{"compound": "orthorhombic RuCuAl4", "space_group": "No. 65", "system": "under biaxial strain of -1.5% in the (100) plane", "method": "optB88-vdW", "density of states within about 0.2 eV of the Fermi level [states/eV per atom]": 0.374, "energy relative to the unstrained cell [meV/atom]": 4.589, "mean in-plane stress, positive in tension [GPa]": -3.513}